* CaAl₄(101) slab [I4/mmm]: r2SCAN meta-GGA workfunction 3.25 eV
* Ag2AlBSe4 [I-4]: HSE06 hybrid DFT formation energy per atom -0.45 eV per atom